Formula & Space group & Case & Method & Remark & Result & experiment \\
\hline
I6 In6 Pb11 Sn1 Te12 & P2, no. 3 & - & r2SCAN+rVV10 & - & magnetization M 0.0 μB per atom & - \\
Au3 Tm1 & I4/mmm, no. 139 & - & r2SCAN & - & ΔH$_{f}$ -0.7 eV atom⁻¹ & - \\
Ba1 Li2 Se4 Sn1 & I-42m, no. 121 & - & r2SCAN & - & magnetization M 0.0 μB per atom & - \\
Be1 Li2 Se4 Si1 & Pc, no. 7 & - & r2SCAN & - & calculated E$_{g}$ 3.2 eV & - \\
Ge3 Ir23 O3 & P-1, no. 2 & - & r2SCAN & - & ΔH$_{f}$ -0.2 eV atom⁻¹ & - \\
Mg3 Se1 Te2 & Cc, no. 9 & - & r2SCAN+rVV10 & - & bulk modulus 42 GPa & - \\
CuAu-ordered AgInSe$_{2}$ & - & - & r2SCANh & - & calculated E$_{g}$ 0.7 eV & AgInSe2 (I-42d): band gap = 1.18 eV \\
O30 Pd1 Zn28 & Cm, no. 8 & - & HSE06 & - & volume per atom 12 Å^3/atom & - \\
Hf1 Mg2 Te4 & P4$_{1}$22, no. 91 & $\mathrm{Ag_{i}}$ & r2SCAN+rVV10 & - & partial atomic volume of a single added Ag atom 12.1 Å^3; change in total magnetic moment of the cell on adding one Ag atom 0.00 μ_B & - \\
AgCu2TaTe4 & P-42m & (001) surface & r2SCAN+rVV10 & - & specific surface energy 0.5 J/m² & - \\
Al1 Cu2 O2 & P-3m1, no. 164 & - & r2SCAN & - & ΔH$_{f}$ -1.7 eV atom⁻¹ & - \\
F1 H1 Se1 Si1(001) surface & Pm, no. 6 & - & r2SCAN+rVV10 & - & specific surface energy 0.1 J/m² & - \\
Al1 Cu8 Se43 Ta21 & P3, no. 143 & - & r2SCAN+D4 & - & magnetization M 0.0 μB per atom & - \\
ordered HgW$_{0.5}$Mo$_{0.5}$O$_{4}$ & Pc, no. 7 & - & r2SCAN & - & bulk modulus 40 GPa & - \\
Ag1 Cd8(301) surface & I4/mmm, no. 139 & - & r2SCAN & - & vacuum work function 4.1 eV & - \\
quartz-type BAsO$_{4}$(10-12) surface & P3$_{1}$21, no. 152 & - & r2SCAN & with the NH3 split & NH$_{3}$ adsorption energy at a metal or metalloid cation site -2.23 eV & - \\
KNaBiS2 & Pc & - & an optimally tuned hybrid (PBE-based) & - & optimally tuned α$_{SR}$ 32.4 %; second central moment of the Wannier function used in the tuning procedure 5.44 Å² & - \\
ordered CaTe$_{0.2}$Se$_{0.6}$S$_{0.2}$ & R3m, no. 160 & - & HSE06+D3 & - & calculated smallest direct band-gap energy E$_{g}$,dir 2.97 eV; calculated E$_{g}$^SOC 1.73 eV; ρ 3.92 g cm⁻³; decomposition energy ΔE$_{d}$ (compound minus competing phases) 20 meV per atom & - \\
Cs1 Ga4 Ir1 Sb2 & P4/mmm, no. 123 & - & r2SCAN & - & ρ 6.86 g cm⁻³; decomposition energy ΔE$_{d}$ (compound minus competing phases) 52 meV per atom; energy of cohesion 3.42 eV atom⁻¹; density of states at the Fermi level 0.32 per eV per atom & - \\
Al1 B6 Fe7 & Amm2, no. 38 & - & r2SCAN & the magnetic order is undecided & magnetization M 0.8 μB per atom & - \\
Hf2BTe2 & P-3m1 & no spin & r2SCAN+rVV10 & - & ΔH$_{f}$ -0.8 eV atom⁻¹ & - \\
B13 Be3 N15 & R3m, no. 160 & - & r2SCAN & - & shear modulus G 281 GPa; Young's modulus E 655 GPa & - \\
Cd2Fe3RhO8 & R-3m & - & r2SCAN+U & - & max. atomic moment 4.01 μ_B; μ_0M_s 0.00 T; energy advantage of parallel spin alignment over the best alternative arrangement -6 meV per magnetic atom & - \\
Au1 Cu1 In1 Ti1(112) surface & I-4m2, no. 119 & - & r2SCAN & on (112), nearest to Au and Cu & final-state energy for H$_{2}$ dissociation onto adjacent sites (r2SCAN) -0.56 eV & - \\
BaBi2Te4 & Pnma & (011) surface & r2SCAN+rVV10 & - & specific surface energy 0.5 J/m² & - \\
Nb3 O9 Sn2 & I23, no. 197 & - & r2SCAN & - & ΔH$_{f}$ -2.3 eV atom⁻¹ & - \\
F8 Ni1 Sn1(100) surface & P-1, no. 2 & - & r2SCAN+rVV10 & - & semilocal ionisation potential IP = E$_{vac}$ − E$_{V}$ 10.70 eV; electron affinity (semilocal DFT) 9.17 eV & - \\
LiSrSb & P63/mmc & - & r2SCAN & - & bulk modulus 35 GPa & - \\
C11 Hf19 P5 S4 & P3m1, no. 156 & - & r2SCAN & - & ΔH$_{f}$ -1.3 eV atom⁻¹ & - \\
inverse spinel MgIn$_{2}$O$_{4}$ & P4$_{1}$22, no. 91 & elements: metals & r2SCAN & - & minimum site-exchange energy of two unlike atoms 0.27 eV & - \\
Be16 Mg7 Sb2 Te23 & P1, no. 1 & - & HSEsol & - & volume per atom 25 Å^3/atom & - \\
Ti6RhGa & P4/mmm & neutral Ga vacancy, Ga-rich & r2SCAN & - & energy of formation 3.9 eV & - \\